Q: What does RPBE + harmonic transition-state theory on rescaled r2SCAN geometries and vibrations give for P migration by the interstitial mechanism in ZrSi2 (Cmcm) (at rest P takes a site of Si and pushes that atom out, in the fastest direction, along [100], under 1 bar of P2, as if the solution stayed dilute and no compound formed) (remark: not checked against measurements; one saddle of the network is mostly a move of host atoms, with an assumed prefactor; a lower path may have been missed)?
A: The log10 of the permeability in atoms/(m s) (100 °C) is -25.5, the log10 of the permeability in atoms/(m s) (400 °C) is -6.4 and the log10 of the permeability in atoms/(m s) (800 °C) is 2.6.

Task: estimate the DFT (r2SCAN) result for an O vacancy with added 2 H near the interface of orthorhombic Hf0.5Zr0.5O2(100) on amorphous SiO2 (3.0 Å into the orthorhombic Hf0.5Zr0.5O2 from interface 1) (remark: one site in one model; a nearby site is lower; a lower state of another sort isn't counted; the passivant doesn't stay bonded at the defect; its depth differs with its charge; not checked against measurements).
Answer: binding energy (positive if bound) relative to 2 free H atoms (Fermi level at the VBM of orthorhombic Hf0.5Zr0.5O2) 8.57 eV